Cu₃CdY₂ [P4mm] was studied in PET-OMat-S (machine-learned potential), where its atomic volume equals 19.4 Å³/atom.
Si4GeSn3 [R3m] (+1% biaxial strain in the (0001) plane) was studied in PET-OMAD-S (machine-learned potential), where its atomic volume equals 25.6 Å³/atom.
NiRh₂MgC [P4/mmm] was studied in hybrid DFT (HSE06), where its atomic volume equals 12.2 Å³/atom.
CaHN [Ama2] was studied in PET-OMat-S (machine-learned potential), where its atomic volume equals 11.2 Å³/atom.
Within DFT-PBEsol, AuNa₂KS₂ [Pnnm] is found to have an atomic volume of 27.8 Å³/atom.
Al₄GaN₅ [R3m] was studied in PET-OMat-S (machine-learned potential), where its atomic volume equals 10.9 Å³/atom.
Cu₄RhNb [F4̄3m] was studied in DFT (r2SCAN), where its atomic volume equals 12.7 Å³/atom.
CuAcSO₆ [P312] was studied in SevenNet-l3i5+D3(BJ) (machine-learned potential), where its atomic volume equals 11.9 Å³/atom.
Within DFT-PBEsol, In₂AuPd₅ [I4/mmm] is found to have an atomic volume of 16.0 Å³/atom.
MnScAlS2Se2 [P1] was studied in hybrid DFT (HSE06), where its atomic volume equals 26.2 Å³/atom.
Zn₂HgMgSe₄ [P4̄m2] (under biaxial strain of -3% in the (001) plane) was studied in PBEsol+D3(BJ), where its atomic volume equals 23.6 Å³/atom.
In₄ZnSb₄S [R3m] was studied in hybrid DFT (HSE06), where its atomic volume equals 32.4 Å³/atom.
Ga₆Sr₅Ba [Cm] was studied in PET-OMAD-S (machine-learned potential), where its atomic volume equals 34.2 Å³/atom.
TaTi₄C₄ [I4/m] was studied in DFT-PBEsol, where its atomic volume equals 11.2 Å³/atom.
Within hybrid DFT (HSE06), Ti4Ta4CrMo [P-1] (-3.6% biaxial strain in the (001) plane) is found to have an atomic volume of 16.0 Å³/atom.
SbNS₂F₆ [C2/m] was studied in rVV10, where its atomic volume equals 16.5 Å³/atom.